Calculated properties

According to r2SCAN meta-GGA, a Ga atom (with a share of the trapped electrons; neighbours O at 1.89, 1.90 and 1.95 Å; nearest metal Zn at 2.42 Å; 1.75 Å from the defect) at an O vacancy (charge 0; the missing O was bonded to 1 In, 1 Ga and 1 Zn; nearest metals Zn at 1.7 Å, Ga at 1.7 Å, In at 2.5 Å, Ga at 2.6 Å and In at 2.9 Å) in non-crystalline InGaZnO4 (remark: a learned potential made the glass; includes a lasting rearrangement of the glass) has a number of s electrons gained within the atom's sphere on introducing the defect of 0.13.